crystal & space group & case & method & remark & result \\
\hline
orthorhombic SnSi₄CGe₄ & Imm2 & (100) face, t_film = 3.8 Å & r2SCAN+D3(BJ) & - & DOS within ~0.2 eV of EF 0.195 states/eV per atom \\
trigonal VPBr & P3m1 & two-dimensional structure, 2-layer slab & LDA & - & DOS within ~0.2 eV of EF 0.817 states/eV per atom; spin polarisation near the Fermi level 87.28 %; largest on-site spin moment 0.909 μB \\
CrSn2 & - & (0001) film, about 10 Å thick, with W for the outermost Cr & PBEsol & - & DOS within ~0.2 eV of EF 0.705 states/eV per atom; spin polarisation near the Fermi level -1.43 %; largest on-site spin moment 2.856 μB \\
monoclinic FeTi₂S₄ & C2/m & (001) face, t_film = 5.0 Å & r2SCAN & doubtful & DOS within ~0.2 eV of EF 0.589 states/eV per atom \\
orthorhombic PtCuO₂ & Pmna & (110) face, t_film = 8.2 Å & PBE & - & DOS within ~0.2 eV of EF 0.626 states/eV per atom \\
C40 TaGe₂ & - & (0001) face, t_film = 4.5 Å & PBEsol & - & DOS within ~0.2 eV of EF 0.646 states/eV per atom \\
TiTaC2 & R-3m & (11-20) surface, 7.7 Å film & PBEsol & - & DOS within ~0.2 eV of EF 0.346 states/eV per atom \\
GdN & - & film, in (001) orientation,, ≈10 Å thick, Gd → Ti substitution at the outermost Gd sites & PBE & - & DOS within ~0.2 eV of EF 0.415 states/eV per atom; spin polarisation near the Fermi level -17.26 %; largest on-site spin moment 6.789 μB \\
hexagonal NbSe₂ & P6₃/mmc & two-dimensional structure, 4-layer slab & SCAN & - & DOS within ~0.2 eV of EF 0.860 states/eV per atom \\
rhombohedral Ag & R3̄m & - & SCC-DFTB (tight binding) & - & DOS within ~0.2 eV of EF 0.349 states/eV per atom; ⟨vF⟩ 10.95 10⁵ m/s \\
MoN & - & film, in (112̄0) orientation,, ≈9 Å thick, Mo → Ti substitution at the outermost Mo sites & PBE & - & DOS within ~0.2 eV of EF 0.452 states/eV per atom; spin polarisation near the Fermi level 18.04 %; largest on-site spin moment 0.256 μB \\
monoclinic NiAl₃ & P2₁/m & (010) face, t_film = 8.6 Å & r2SCAN & doubtful & DOS within ~0.2 eV of EF 0.327 states/eV per atom \\